Ba2PoMnO6 (Fm-3m), neutral manganese self-interstitial, 40 atoms per supercell by HSE06 (remark: not the ground state) → calculated gap between filled and empty levels 0.000 eV, net spin moment of the cell 19 μB, largest spin moment on one atom 3.687 μB
Fe2Pt2Ni5 (C2/m) by EAM (force field) → volume 12 Å³/atom
TiPtNiZn (I-4m2), tantalum incorporated on the titanium sublattice, 1-in-8 replacement by MACE-MPA-0 (machine-learned potential) → substitution energy 0.9 eV
TiV7O16 (P1) by HSE12s → largest spin moment on one atom 0.866 μB